hydroxylated (-111) surface of monoclinic ZrO2 with 4.5 bridging OH groups per nm², surface Zr atom (bonded to 6 O, and to Cl of the adsorbate; 1.6 Å below the adsorbate-free surface's top heavy atom) beside the adsorbed product of the step O-HfCl3* + H2O → O-HfCl2(OH)* + HCl (earlier: HfCl4 binds at O-H and loses Cl as HCl), coverage 0.75 per nm² by HSE06 ΔSCF on r2SCAN+rVV10 geometries (remark: its lab check passed, but had no case like this; its calibration, in a metal, may not carry over; the product may have lower forms; less sure for a transition metal in a compound) → core-level Zr 3d5/2 binding energy (from the vacuum level of the adsorbate-free surface, calibrated to one measured line) 185.95 eV